Calculated properties

amorphous In-Ga-Zn oxide (In:Ga:Zn = 2:1:2), O atom (bonded to 4 Zn; 3.86 Å from the defect) at interstitial H (charge -1; as a hydroxyl; nearest metals Zn at 2.4 Å, In at 2.5 Å, Zn at 2.7 Å, Zn at 2.7 Å and In at 2.9 Å); LAK on r2SCAN geometries (remark: such values missed their lab check; a learned potential made the glass; metals trap two of the electrons, and in HSE06 such forms are almost never as stable as charge +1; includes a lasting rearrangement of the glass); ¹⁷O C_Q: 2.81 MHz
amorphous indium gallium oxide with an atomic In:Ga ratio of 1:5, O atom (bonded to 3 Ga; 3.98 Å from the defect) at interstitial H (charge -1; as H on metal; nearest metals Ga at 1.7 Å, Ga at 1.8 Å, Ga at 2.3 Å, Ga at 2.8 Å and In at 3.3 Å); LAK on r2SCAN geometries (remark: such values missed their lab check; a learned potential made the glass; usually not the lowest form at this charge); ¹⁷O C_Q: 5.18 MHz
amorphous In-Ga-Zn-O (In:Ga:Zn = 1:1:4), O atom (bonded to 1 In and 2 Zn; 3.86 Å from the defect) at an O vacancy holding one H (charge +1; as H on metal; the missing O was bonded to 1 Ga and 2 Zn; nearest metals Ga at 1.7 Å, Zn at 1.9 Å, Zn at 2.9 Å, Ga at 3.4 Å and Zn at 3.4 Å); LAK on r2SCAN geometries (remark: such values missed their lab check; a learned potential made the glass); ¹⁷O C_Q: -2.90 MHz
amorphous In-Ga-Zn-O (In:Ga:Zn = 3:1:2), O atom (bonded to 3 In and 1 Zn; to 3 In without the defect; 2.92 Å from the defect) at interstitial H (charge -1; as a hydroxyl; nearest metals Ga at 2.4 Å, In at 2.6 Å, Zn at 2.7 Å, In at 2.7 Å and In at 2.9 Å); r²SCAN (remark: such values missed their lab check; a learned potential made the glass; metals trap two of the electrons, and in HSE06 such forms are almost never as stable as charge +1; includes a lasting rearrangement of the glass); ¹⁷O C_Q: 2.64 MHz; quadrupolar asymmetry parameter ηQ: 0.57
amorphous indium gallium oxide with an atomic In:Ga ratio of 2:1, O atom (bonded to 3 In at 2.09 to 2.14 Å), defect-free, melt-quenched sample 2; r2SCAN with semicore states (remark: such values missed their lab check; a learned potential made the glass); ¹⁷O C_Q: -3.01 MHz
amorphous In-Ga-Zn-O (In:Ga:Zn = 5:1:6), O atom (bonded to 1 In and 2 Zn; 3.16 Å from the defect) at an O vacancy holding one H (charge -1; as H on metal; the missing O was bonded to 1 In, 1 Ga and 1 Zn; nearest metals Ga at 1.6 Å, In at 2.2 Å, Zn at 2.9 Å, In at 3.3 Å and In at 3.5 Å); HSE06 on r2SCAN geometries (remark: such values missed their lab check; a learned potential made the glass; it may ionize in a larger cell; metals trap two of the electrons, and in HSE06 such forms are almost never as stable as charge +1); ¹⁷O C_Q: 4.94 MHz
amorphous In-Ga oxide (In:Ga = 3:1), O atom (bonded to 4 In; 2.96 Å from the defect) at interstitial H (charge +1; as a hydroxyl; nearest metals In at 2.4 Å, Ga at 2.7 Å, In at 2.7 Å, In at 2.8 Å and In at 2.9 Å); r²SCAN (remark: such values missed their lab check; a learned potential made the glass); ¹⁷O C_Q: -1.87 MHz; quadrupolar asymmetry parameter ηQ: 0.54
amorphous In-Ga-Zn-O (In:Ga:Zn = 2:2:1), O atom (bonded to 2 Ga and 1 Zn at 1.83 to 1.94 Å), defect-free, melt-quenched sample 2; LAK on r2SCAN geometries (remark: such values missed their lab check; a learned potential made the glass); ¹⁷O C_Q: 4.76 MHz
amorphous InGaZnO4 (a-InGaZnO4), O atom (bonded to 3 Ga; 2.81 Å from the defect) at interstitial H (charge -1; as a hydroxyl; nearest metals Zn at 2.4 Å, Ga at 2.5 Å, Ga at 2.5 Å, In at 2.7 Å and Zn at 3.2 Å); HSE06 on r2SCAN geometries (remark: such values missed their lab check; a learned potential made the glass; metals trap two of the electrons, and in HSE06 such forms are almost never as stable as charge +1; includes a lasting rearrangement of the glass); ¹⁷O C_Q: 4.89 MHz
amorphous indium zinc oxide with an atomic In:Zn ratio of 2:1, O atom (bonded to 4 In; 3.41 Å from the defect) at interstitial H (charge -1; as H on metal; nearest metals In at 1.9 Å, In at 2.1 Å, In at 3.6 Å, In at 3.7 Å and In at 3.8 Å); HSE06 on r2SCAN geometries (remark: such values missed their lab check; a learned potential made the glass; usually not the lowest form at this charge); ¹⁷O C_Q: 2.44 MHz
amorphous indium zinc oxide with an atomic In:Zn ratio of 1:5, O atom (bonded to 1 In and 3 Zn at 1.92 to 2.09 Å), defect-free, melt-quenched sample 1; r²SCAN (remark: such values missed their lab check; a learned potential made the glass); ¹⁷O C_Q: 2.05 MHz; quadrupolar asymmetry parameter ηQ: 0.81
amorphous In-Ga-Zn-O (In:Ga:Zn = 5:1:3), O atom (bonded to 4 In; 2.87 Å from the defect) at an O vacancy holding two H (charge +2; as one H on metal and a hydroxyl; the missing O was bonded to 3 In and 1 Ga; nearest metals Ga at 1.8 Å, In at 2.3 Å, In at 2.3 Å, In at 2.3 Å and In at 3.5 Å); LAK on r2SCAN geometries (remark: such values missed their lab check; a learned potential made the glass); ¹⁷O C_Q: 2.11 MHz
amorphous In-Ga-Zn oxide (In:Ga:Zn = 1:1:2), O atom (bonded to 1 In, 1 Ga and 1 Zn at 1.82 to 2.29 Å), defect-free, quenched sample 4; HSE06 on r2SCAN geometries (remark: such values missed their lab check; a learned potential made the glass); ¹⁷O C_Q: 5.64 MHz
amorphous In-Ga-Zn-O (In:Ga:Zn = 3:1:1), O atom (bonded to 2 In, 1 Ga and 1 Zn; 2.50 Å from the defect) at an O vacancy holding one H (charge -1; as H on metal; the missing O was bonded to 2 In and 2 Zn; nearest metals Zn at 2.0 Å, In at 2.3 Å, In at 2.4 Å, Ga at 2.5 Å and Zn at 2.6 Å); LAK on r2SCAN geometries (remark: such values missed their lab check; a learned potential made the glass; it may ionize in a larger cell; metals trap two of the electrons, and in HSE06 such forms are almost never as stable as charge +1; the sign means little, as η is near 1); ¹⁷O C_Q: -3.54 MHz
amorphous indium zinc oxide with an atomic In:Zn ratio of 1:1, O atom (bonded to 2 In and 2 Zn at 1.97 to 2.30 Å), defect-free, melt-quenched sample 4; r2SCAN with semicore states (remark: such values missed their lab check; a learned potential made the glass); ¹⁷O C_Q: 2.08 MHz
amorphous gallium zinc oxide with an atomic Ga:Zn ratio of 1:2, O atom (bonded to 4 Zn; 2.99 Å from the defect) at interstitial H (charge +1; as a hydroxyl; nearest metals Ga at 2.4 Å, Zn at 2.4 Å, Zn at 2.4 Å, Zn at 2.7 Å and Zn at 2.9 Å); r²SCAN (remark: such values missed their lab check; a learned potential made the glass; includes a lasting rearrangement of the glass); ¹⁷O C_Q: 2.52 MHz; quadrupolar asymmetry parameter ηQ: 0.46
amorphous indium gallium oxide with an atomic In:Ga ratio of 1:1, O atom (bonded to 2 In and 2 Ga at 1.88 to 2.31 Å), defect-free, melt-quenched sample 2; r2SCAN with semicore states (remark: such values missed their lab check; a learned potential made the glass); ¹⁷O C_Q: -2.83 MHz
amorphous Ga2O3 (a-Ga2O3), O atom (bonded to 4 Ga; 3.22 Å from the defect) at interstitial H (charge +1; as a hydroxyl; nearest metals Ga at 2.3 Å, Ga at 2.4 Å, Ga at 2.4 Å, Ga at 2.8 Å and Ga at 3.0 Å); LAK on r2SCAN geometries (remark: such values missed their lab check; a learned potential made the glass); ¹⁷O C_Q: -1.83 MHz
amorphous gallium zinc oxide with an atomic Ga:Zn ratio of 2:1, O atom (bonded to 2 Ga and 1 Zn; 2.75 Å from the defect) at an O vacancy holding two H (charge +2; as one H on metal and a hydroxyl; the missing O was bonded to 3 Ga; nearest metals Ga at 1.6 Å, Ga at 2.0 Å, Ga at 2.3 Å, Zn at 3.1 Å and Ga at 3.2 Å); r²SCAN (remark: such values missed their lab check; a learned potential made the glass); ¹⁷O C_Q: 4.38 MHz; quadrupolar asymmetry parameter ηQ: 0.72
amorphous In-Ga-Zn-O (In:Ga:Zn = 2:1:1), O atom (of a hydroxyl; neighbours In at 2.24 Å (which has 5 O), In at 2.35 Å (6 O), In at 2.48 Å (4 O); H at 0.968 Å; 0.97 Å from the defect) at interstitial H (charge -1; as a hydroxyl; nearest metals In at 2.7 Å, In at 2.8 Å, In at 2.9 Å, Ga at 2.9 Å and Ga at 2.9 Å); HSE06 on r2SCAN geometries (remark: such values missed their lab check; a learned potential made the glass; metals trap two of the electrons, and in HSE06 such forms are almost never as stable as charge +1; includes a lasting rearrangement of the glass); ¹⁷O C_Q: -6.18 MHz; quadrupolar asymmetry parameter ηQ: 0.73
amorphous indium zinc oxide with an atomic In:Zn ratio of 1:2, O atom (bonded to 1 In and 3 Zn at 1.93 to 2.14 Å), defect-free, melt-quenched sample 1; r²SCAN (remark: such values missed their lab check; a learned potential made the glass); ¹⁷O C_Q: -4.28 MHz; quadrupolar asymmetry parameter ηQ: 0.64
amorphous In-Ga-Zn oxide (In:Ga:Zn = 1:2:1), O atom (bonded to 4 Zn; 2.70 Å from the defect) at interstitial H (charge -1; as a hydroxyl; nearest metals Zn at 2.4 Å, Ga at 2.5 Å, Zn at 2.6 Å, Ga at 2.7 Å and Zn at 2.7 Å); r²SCAN (remark: such values missed their lab check; a learned potential made the glass; it may ionize in a larger cell; metals trap two of the electrons, and in HSE06 such forms are almost never as stable as charge +1; the sign means little, as η is near 1); ¹⁷O C_Q: -1.65 MHz; quadrupolar asymmetry parameter ηQ: 0.97
amorphous In-Ga-Zn-O (In:Ga:Zn = 4:1:1), O atom (bonded to 4 In; 2.96 Å from the defect) at an O vacancy holding one H (charge +1; as H on metal; the missing O was bonded to 3 In and 1 Zn; nearest metals Zn at 1.9 Å, In at 2.1 Å, In at 2.2 Å, In at 2.4 Å and In at 3.6 Å); r²SCAN (remark: such values missed their lab check; a learned potential made the glass); ¹⁷O C_Q: 1.88 MHz; quadrupolar asymmetry parameter ηQ: 0.41
amorphous In-Ga-Zn-O (In:Ga:Zn = 4:2:3), O atom (bonded to 2 In and 1 Ga; 2.63 Å from the defect) at interstitial H (charge -1; as H on metal; nearest metals In at 1.8 Å, In at 2.0 Å, Ga at 2.1 Å, In at 2.6 Å and In at 3.5 Å); HSE06 on r2SCAN geometries (remark: such values missed their lab check; a learned potential made the glass; usually not the lowest form at this charge); ¹⁷O C_Q: 5.70 MHz